Calculated properties

DFT-HSE06 predicts that a neutral In-on-As antisite (site 2 of 2) in In3P2As (Pm) (24-atom cell, from the pure elements) (remark: doubtful: it includes the strain energy of another functional's geometry) has a formation energy of 2.70 eV.

PET-OMat-S (machine-learned potential) predicts that AgCa2MgSr2 (#2) has a bulk modulus of 19 GPa.